Task: estimate the r2SCAN+rVV10 result for the (010) surface of monazite-type lead chromate (nonmagnetic calculation).
Answer: E_surf 0.42 J/m^2

Q: What does r²SCAN give for the (111) surface of cubic Fe2Mo3C [P4_132, no. 213]?
A: The E_surf is 2.73 J/m^2.

Task: estimate the r²SCAN result for the (100) surface of monoclinic W2Mn7N9 [C2, no. 5].
Answer: E_surf 1.56 J/m^2

Task: estimate the r²SCAN result for the (101) surface of orthorhombic Lu2BaSe4 [Pnma, no. 62].
Answer: E_surf 0.69 J/m^2